Simulation summary

YCu4Hg intermetallic in F-43m, cubic | r2SCAN | computed band gap: 0.0 eV
MgSb2O4 in P42/mbc | r²SCAN+rVV10 | computed band gap: 2.7 eV
BaGeK2S4 in C2, monoclinic, ISPIN = 1 | r2SCAN | computed band gap: 3.0 eV
AlB4O6N in P63mc | HSE06 | computed band gap: 9.2 eV
PtI2 (platinum(II) iodide) in R-3, rhombohedral | r²SCAN+rVV10 | computed band gap: 1.0 eV
BaGeO6Te in P312, trigonal | HSE06 | computed band gap: 5.1 eV
iron tin antimonide Fe3SnSb2 in Cmmm, orthorhombic | PBEsol | computed band gap: 0.0 eV
cesium thallium tin telluride CsTlSn2Te6 in P1, triclinic | HSE06 | computed band gap: 1.6 eV
AgI (silver iodide) in P-3m1, trigonal | HSE06 | computed band gap: 2.6 eV [measured: AgI (phase not stated): band gap = 2.8 eV (direct)]
FLuO2Pb in Pnma, orthorhombic | HSE06 | computed band gap: 3.7 eV
rubidium silver antimonide RbAg6Sb3 in Cm, monoclinic | PBEsol | computed band gap: 0.0 eV
BiHgIO2 in C2/c, monoclinic | HSE06 | computed band gap: 2.3 eV
H7P3Si4 in P31m, trigonal | HSE06 | computed band gap: 3.3 eV
LiBeBO3 in C2221 | HSE06 | computed band gap: 8.7 eV
sodium calcium tin silicide NaCa4SnSi2 in I4/mcm, tetragonal | r2SCAN | computed band gap: 0.0 eV
sodium palladium sulfide Na2PdS2 in Cmc21, orthorhombic | HSE06 | computed band gap: 2.0 eV